DFT results

a-InGaZnO<sub>4</sub> (cooling rate 3 K/ps), O atom (bonded to 1 In and 2 Ga; 3.56 Å from the defect) at an O vacancy holding one H (charge -1; as H on metal; the missing O was bonded to 1 In, 1 Ga and 2 Zn; nearest metals Zn at 1.6 Å, Zn at 1.9 Å, Ga at 2.2 Å, In at 2.6 Å and Ga at 3.0 Å)
functional: r²SCAN
remark: such values missed their lab check; a learned potential made the glass; metals trap two of the electrons, and in HSE06 such forms are almost never as stable as charge +1; the sign means little, as η is near 1
quadrupole coupling C_Q of ¹⁷O: 2.36 MHz
field-gradient asymmetry η: 0.99